Computed values

HSE06 on r2SCAN geometries gives a Zn atom (bonded to 4 O; to 5 O without the defect; 2.59 Å from the defect) at an O vacancy holding one H (charge -1; as H on metal; the missing O was bonded to 2 In, 1 Ga and 1 Zn; nearest metals Ga at 1.7 Å, Zn at 2.6 Å, In at 2.6 Å, In at 3.0 Å and Zn at 3.4 Å) in low-density amorphous structure of InGaZnO4 at 4.75 grams per cubic centimetre (remark: such values missed their lab check; a learned potential made the glass; it may ionize in a larger cell; metals trap two of the electrons, and in HSE06 such forms are almost never as stable as charge +1; includes a lasting rearrangement of the glass; the sign means little, as η is near 1) a QCC C_Q for Zn-67 of -42.4 MHz.